Computed values

[ωB97M-V//PBE0-D3(BJ)] gas-phase reaction Sn(NEt2)2 → SnH(NEt2) + EtN=CHMe (remark: not checked against measurements): ΔH_rxn at 298 K = 100.5 kJ mol⁻¹, Gibbs free energy change of the reaction at 298 K and 1 bar = 42 kJ mol⁻¹, Gibbs free energy change of the reaction at 500 K and 1 bar = -1 kJ mol⁻¹, Gibbs free energy change of the reaction at 700 K and 1 bar = -43 kJ mol⁻¹
[r²SCAN+rVV10 with HSE06 band edges] 2H-tungsten disulfide (space group P6₃/mmc), titanium in an interstitial position (remark: a lower state may be missing; less sure for a partly filled d or f shell): (+2/+1) CTL above the VBM = 0.89 eV, (+2/+1) CTL below the CBM = 0.69 eV, (+1/0) CTL above the VBM = 1.56 eV, (+1/0) CTL below the CBM = 0.02 eV
[non-spin-polarized r²SCAN+rVV10//rev-vdW-DF2 in VASP] the reaction Al(CH3)2ClI* → Al(CH3)2I* + Cl* on Al3Sc(111) (remark: the same calculation in rev-vdW-DF2 missed its lab check; these minima needn't be the lowest): ETS − E_min, with min the local minimum just before the transition state = 0.336 eV, reverse barrier from the local minimum just after the transition state = 0.474 eV
[PBE0-D3(BJ)/SMD//B3LYP-D4 with 12 explicit outer waters] reaction of [Mn(NH₃)₂(H₂O)₄]²⁺ with NH₃ in water to give [Mn(NH₃)₃(H₂O)₃]²⁺ and H₂O (remark: the same calculation in ωB97M-V/SMD missed its lab check; the method's mean absolute error on like measurements is 2.2 log units): decadic logarithm of the complexation constant at 25 °C = 1.9